(110)-oriented InNiRhMg surface [F-43m], film 8.8 angstroms in thickness; r²SCAN; surface energy 1.37 J/m2
ordered In₀.₄Al₀.₆P₀.₄As₀.₆ [Cm], Hg_Al (next to 1 As and 3 P), 1 of 15 replaced; PBEsol; ΔE_sub 1.82 eV